Simulation summary

| Crystal | System | Method | Remark | Mean bond length of Zn [Å] | Effective coordination number of Zn | Mean bond length of Mg [Å] | Effective coordination number of Mg |
|---|---|---|---|---|---|---|---|
| wurtzite MgO with 8 Zn on Mg sites in a 16-formula-unit supercell | space group P1, single quasi-random configuration, relaxed stress-free cell | r2SCAN+rVV10 | not checked against measurements; the wurtzite cell's phonons weren't tested | 1.976 | 4 | 1.961 | 4 |